Simulation summary

We ran r²SCAN with semicore states on an O atom (bonded to 2 In and 2 Zn at 1.94 to 2.36 Å) in a-InGaZnO4 at a low density of 5.53 g/cm³ (defect-free, melt-quenched sample 8) (remark: such values missed their lab check; a learned potential made the glass) and found that its quadrupole coupling C_Q of ¹⁷O is 1.23 MHz.